First-principles data

A surface Ru atom (bonded to 9 Ru, and to W of the adsorbate; level with the adsorbate-free surface's top heavy atom) beside the adsorbed product of the step W(CO)6 → W(CO)5* + CO* on clean Ru(0001) (θ = 0.99 nm⁻²) was studied in PBEsol ΔSCF on r²SCAN+rVV10 geometries (remark: its lab check passed, but had no case like this; the product may have lower forms), where its Ru 3d5/2 core-level binding energy (CLBE, Fermi-level reference, aligned to one measured peak) equals 279.70 eV and its XPS chemical shift of Ru 3d5/2 from the substrate component equals -0.30 eV.